First-principles data

Task: estimate the r2SCAN result for Ti3MgN in Pm-3m.
Answer: density of states within about 0.2 eV of the Fermi level 0.603 states/eV per atom, Drude plasma energy (mean over directions) 3.240 eV and resistivity times mean free path, ρλ (mean over directions) 15.04 10⁻¹⁶ Ω m²

Task: estimate the LDA result for Ti2TaHfN4 in Cmmm.
Answer: density of states within about 0.2 eV of the Fermi level 0.405 states/eV per atom

Task: estimate the LDA result for Ir2AlGa in Fm-3m.
Answer: density of states within about 0.2 eV of the Fermi level 0.416 states/eV per atom and mean Fermi velocity 3.682 10⁵ m/s

Q: What does SCAN+rVV10 give for ZnCu4Sc in F-43m?
A: The density of states within about 0.2 eV of the Fermi level is 0.466 states/eV per atom.

Q: What does BLYP give for δ-SnAu in P63/mmc?
A: The density of states within about 0.2 eV of the Fermi level is 0.385 states/eV per atom and the mean Fermi velocity is 10.59 10⁵ m/s.

Task: estimate the HSE06 result for Ir3Nb in P63/mmc.
Answer: density of states within about 0.2 eV of the Fermi level 0.275 states/eV per atom

Q: What does LAK give for NbHfC in R3m?
A: The density of states within about 0.2 eV of the Fermi level is 0.594 states/eV per atom and the mean Fermi velocity is 4.267 10⁵ m/s.

Q: What does r2SCAN give for Ba3InO in Pm-3m?
A: The density of states within about 0.2 eV of the Fermi level is 0.955 states/eV per atom, the Drude plasma energy (mean over directions) is 3.193 eV and the resistivity times mean free path, ρλ (mean over directions) is 16.61 10⁻¹⁶ Ω m².

Task: estimate the BEEF-vdW result for Pt2ZrS2Te4 in P3m1 (+2.25% biaxial strain in the (0001) plane).
Answer: density of states within about 0.2 eV of the Fermi level 0.473 states/eV per atom, energy relative to the unstrained cell 6.689 meV/atom and mean in-plane stress, positive in tension 1.859 GPa

Q: What does r²SCAN+SOC give for Nb3W2 in R-3m?
A: The density of states within about 0.2 eV of the Fermi level is 0.806 states/eV per atom.

Task: estimate the AM05 result for Al2NiPtCu2 in P4mm.
Answer: density of states within about 0.2 eV of the Fermi level 0.415 states/eV per atom

Task: estimate the HSE06 result for A15 trichromium silicide.
Answer: density of states within about 0.2 eV of the Fermi level 0.502 states/eV per atom

Q: What does PBEsol give for Ru2MnTi in P4/mmm?
A: The density of states within about 0.2 eV of the Fermi level is 0.537 states/eV per atom, the mean Fermi velocity is 4.290 10⁵ m/s, the spin polarisation near the Fermi level is 54.64 %, the shear modulus (Hill average) is 118.0 GPa, the Young's modulus (Hill average) is 303.3 GPa and the elastic constant C11 is 404.0 GPa.

Task: estimate the LDA result for Ga2Ni2Si in P-3m1.
Answer: density of states within about 0.2 eV of the Fermi level 0.235 states/eV per atom

Q: What does optB86b-vdW give for Al3PtNi2 in Cmmm?
A: The density of states within about 0.2 eV of the Fermi level is 0.393 states/eV per atom.

Task: estimate the HSE06 result for RhCaSi3 in I4mm.
Answer: density of states within about 0.2 eV of the Fermi level 0.308 states/eV per atom

Task: estimate the r2SCAN result for C11b Cr2Al in I4/mmm (-2% uniaxial strain along [100]).
Answer: density of states within about 0.2 eV of the Fermi level 0.782 states/eV per atom, mean Fermi velocity 3.016 10⁵ m/s, energy relative to the unstrained cell 5.037 meV/atom and uniaxial stress, positive in tension -6.667 GPa

Q: What does HSE06 give for YScPdCu in Amm2?
A: The density of states within about 0.2 eV of the Fermi level is 0.569 states/eV per atom and the mean Fermi velocity is 4.455 10⁵ m/s.

Q: What does r2SCAN give for GaAu2BaGe in I-4m2?
A: The density of states within about 0.2 eV of the Fermi level is 0.436 states/eV per atom.

Task: estimate the r2SCAN result for alpha-Sn in Fd-3m (at 1 GPa).
Answer: density of states within about 0.2 eV of the Fermi level 0.024 states/eV per atom

Task: estimate the HSE06 result for MoY2O2 in I4/mmm (remark: not the ground state).
Answer: density of states within about 0.2 eV of the Fermi level 0.064 states/eV per atom, shear modulus (Hill average) 41.75 GPa, Young's modulus (Hill average) 106.8 GPa, elastic constant C11 151.9 GPa, elastic constant C12 78.72 GPa and elastic constant C13 47.29 GPa

Q: What does PBEsol give for Al5RhRu4 in P4/mmm?
A: The density of states within about 0.2 eV of the Fermi level is 0.651 states/eV per atom, the shear modulus (Hill average) is 115.0 GPa, the Young's modulus (Hill average) is 293.5 GPa, the elastic constant C11 is 342.8 GPa, the elastic constant C12 is 157.5 GPa and the elastic constant C13 is 154.3 GPa.

Task: estimate the r²SCAN+rVV10 result for NiRh2Ge in P4/mmm.
Answer: density of states within about 0.2 eV of the Fermi level 0.944 states/eV per atom and mean Fermi velocity 2.979 10⁵ m/s

Q: What does PBEsol+SOC give for TlLi3 in Fm-3m (-0.5% biaxial strain in the (111) plane)?
A: The density of states within about 0.2 eV of the Fermi level is 0.390 states/eV per atom and the mean Fermi velocity is 7.944 10⁵ m/s.